DFT results

At the r2SCAN+rVV10//rev-vdW-DF2 level, the dissociation of adsorbed SiH$_2$I$_2$ into adsorbed SiHI$_2$ and adsorbed H on the Si-terminated (011) surface of IrSi (b < a < c setting) precovered with 8.9 Cl per nm² (in-plane cell area 1.57 nm²) (remark: not checked against measurements; it may split as it lands) shows an energy of reaction with all species adsorbed separately of -1.49 eV.

According to DFT-r2SCAN, cleavage through a sheet of Cr on Mo sites in the (001) plane of molybdenum disilicide [I4/mmm] (C11b structure, 2.44 Cr per nm² or 1 per 4 primitive cells of the plane, charge-neutral cell, cleaved between atomic planes 1.33 Å apart, Si-terminated on both sides) has a cleavage stress σ at an opening of 0.25 Å (unrelaxed) of 27.1 GPa, a cleavage stress σ at an opening of 0.45 Å (unrelaxed) of 34.0 GPa, a cleavage stress σ at an opening of 0.58 Å (unrelaxed) of 34.9 GPa, a cleavage stress σ at an opening of 0.65 Å (unrelaxed) of 34.7 GPa, a cleavage stress σ at an opening of 0.9 Å (unrelaxed) of 31.4 GPa and a cleavage stress σ at an opening of 1.4 Å (unrelaxed) of 18.6 GPa.

At the ωB97M-V//ωB97X-D3(BJ) level, the gas-phase abstraction Sb(N(CH$_3$)$_2$)3 + CH$_3$ → Sb(CH$_3$NCH$_2$)(N(CH$_3$)$_2$)2 + CH$_4$ shows an Eckart tunneling correction factor for the highest transition state at 100 °C of 4.2, an Eckart tunneling correction factor for the highest transition state at 200 °C of 2.4, an Eckart tunneling correction factor for the highest transition state at 300 °C of 1.8 and an Eckart tunneling correction factor for the highest transition state at 400 °C of 1.5.

According to optB88-vdW//rev-vdW-DF2, the splitting of surface-bound CH$_3$CH$_2$OH into surface-bound CH$_3$CHOH and one hydrogen adatom on rhodium (111) precovered with methylcyclopentadienyl at an areal density of 1.9 nm⁻² (in-plane cell area 1.57 nm²) (remark: the same calculation in rev-vdW-DF2 missed its lab check on clean surfaces' barriers; it binds differently on the clean surface; the clean surface's cell may differ in width) has a transition-state energy relative to that on the clean surface, both referenced to the gas phase of 0.07 eV.